Calculated properties

* ruthenium (Ru) in No. 194, unsupported 1.17-nm-thick nanosheet with (10-10) faces, made, 10 atomic planes, Ru termination top and bottom with bulk-truncated d12 = 0.78 Å, ordered H adsorption on the top side, coverage 8.7 atoms/nm², 300 K, I ∥ [1-210], site-projected within atomic spheres: DFT-r2SCAN (remark: magnetic here, unlike the bulk, perhaps spuriously; functionals differ widely on its moments) fraction of the ballistic conductance carried by layer 6 from the top 8.6 %, fraction of the ballistic conductance carried by layer 7 from the top 8.0 %, fraction of the ballistic conductance carried by layer 8 from the top 9.6 %, fraction of the ballistic conductance carried by layer 9 from the top 10.7 %, fraction of the ballistic conductance carried by layer 10 from the top 11.4 %
* Mo3Si in Pm-3n, free-standing 0.74 nm thick (111) film, 11 atomic layers, both faces Si-terminated, 300 K, current along [10-1], by projection on atomic spheres: DFT-r2SCAN fraction of the ballistic conductance carried by layer 1 from the top (Si) 1.4 %, fraction of the ballistic conductance carried by layer 2 from the top (Mo) 26.4 %, fraction of the ballistic conductance carried by layer 3 from the top (Si) 0.6 %, fraction of the ballistic conductance carried by layer 4 from the top (Mo) 10.7 %, fraction of the ballistic conductance carried by layer 5 from the top (Si) 0.3 %, fraction of the ballistic conductance carried by layer 6 from the top (Mo) 19.3 %
* niobium arsenide (NbAs) in No. 109, unsupported 2.95-nm-thick nanosheet with (001) faces, made, asymmetric slab of 20 atomic layers, Nb-terminated top surface, T = 300 K, transport along the higher-conductance in-plane <100> direction, projected onto atomic spheres: DFT-r2SCAN (remark: magnetic here, unlike the bulk, perhaps spuriously) fraction of the ballistic conductance carried by layer 7 from the top (Nb) 6.0 %, fraction of the ballistic conductance carried by layer 8 from the top (As) 0.6 %, fraction of the ballistic conductance carried by layer 9 from the top (Nb) 3.7 %, fraction of the ballistic conductance carried by layer 10 from the top (As) 0.6 %, fraction of the ballistic conductance carried by layer 11 from the top (Nb) 4.0 %, fraction of the ballistic conductance carried by layer 12 from the top (As) 0.7 %
* hafnium nitride (HfN) in No. 225, unsupported nanowire of diameter 1.28 nm with its axis along [110], made, 36 atoms/cell, cell formula Hf₁₈N₁₈, 300 K, I ∥ wire axis, site-projected within atomic spheres: DFT-r2SCAN (remark: magnetic here, unlike the bulk, perhaps spuriously; another spin state competes) ballistic conductance fraction at undercoordinated sites 59.0 %
* platinum (Pt) in No. 225, unsupported 0.68-nm-thick nanosheet with (111) faces, made, 3 layers of atoms, upper face decorated with ordered oxygen adatoms (7.5 nm⁻²), J ∥ [10-1], T = 300 K, decomposed by projected weight in spheres around the atoms: DFT-PBEsol relative contribution of adsorbed oxygen to the ballistic conductance 2.5 %, fraction of the ballistic conductance carried by layer 1 from the top 21.9 %, fraction of the ballistic conductance carried by layer 2 from the top 41.7 %, fraction of the ballistic conductance carried by layer 3 from the top 33.8 %
* AlSc in No. 221, unsupported 1.19-nm-thick nanosheet with (110) faces, made, 5 atomic layers thick, [001] transport at 300 K, states projected onto atom-centered spheres: DFT-r2SCAN fraction of the ballistic conductance carried by layer 1 from the top (Al/Sc) 22.6 %, fraction of the ballistic conductance carried by layer 2 from the top (Al/Sc) 17.5 %, fraction of the ballistic conductance carried by layer 3 from the top (Al/Sc) 19.8 %
* niobium phosphide (NbP) in No. 109, unsupported 1.09-nm-thick nanosheet with (112) faces, made, 10-atomic-layer slab with inequivalent surfaces, ordered F overlayer adsorbed on the Nb-terminated top at a coverage of 3.4 atoms nm⁻², current in the [1-10] direction at 300 K, from atomic-sphere projections: DFT-r2SCAN (remark: magnetic here, unlike the bulk, perhaps spuriously; functionals differ widely on its moments) relative contribution of adsorbed fluorine to the ballistic conductance 0.7 %, fraction of the ballistic conductance carried by layer 1 from the top (Nb) 29.6 %, fraction of the ballistic conductance carried by layer 2 from the top (P) 1.9 %, fraction of the ballistic conductance carried by layer 3 from the top (Nb) 12.5 %, fraction of the ballistic conductance carried by layer 4 from the top (P) 0.7 %, fraction of the ballistic conductance carried by layer 5 from the top (Nb) 10.6 %